According to PBE, the LuScNi2Sb2 (11-20) surface (R3m) (film thickness 6.5 Å) (remark: doubtful: it includes the strain energy of another functional's geometry) has an E_surf of 1.32 J m-2.